Simulation summary

According to HISS+SOC, ordered In0.2Ga0.6Al0.2Sb [R3m] has a calculated minimum direct energy gap of 0.455 eV.
At the r²SCAN level, 2H-CuAlO2 (-3.6% biaxial strain in (11-20), no Poisson relaxation) shows a calculated energy band gap of 2.59 eV.
According to RS-DDH, KSrRhF6 [P312] has a calculated energy band gap of 7.35 eV.
According to r²SCAN, BaPd2Cu3 [P6/mmm] (at the lattice parameters of BaNi2Cu3) has a resistivity ρ at 300 K of 10.2 μΩ·cm.